Calculations on a neutral calcium antisite on the antimony site (CaSb) (3-fold site) in CaSb₃ (C2/m) (32-atom supercell, Sb-rich conditions) with r2SCAN meta-GGA yield an E_form of 1.04 eV.

Calculations on a neutral Y vacancy (9-fold site) in Y2I3 (C2/m) (30-atom cell, I-rich) with r²SCAN+D3(BJ) yield an E_form of -1.99 eV.